compound, space group, case, theory, calculated bandgap [eV]
HgZn2Te3, "P3m1, no. 156", +1.2% shear deformation between [1-100] and [11-20], DFT-HSE06, 1.04
TiRuGe, "P63/mmc, no. 194", -, DFT-HSE06, 0.00
K2GeBr4, "C2/m, no. 12", under biaxial strain of +0.5% in the (001) plane, B3PW91, 3.54
Cd2STe, "P3m1, no. 156", -, PBEsol+D3(BJ), 0.00
Na2CdZn3AlGaS8, P1, -, DFT-HSE06, 3.41
YInSe2, "R3m, no. 160", -, DFT-r2SCAN, 0.86
Fe5Ga, "Cmmm, no. 65", under biaxial strain of +1.6% in the (001) plane, PBEsol+DMFT, 0.00
Sc4InGeC2, "P-6m2, no. 187", -, DFT-HSE06, 0.00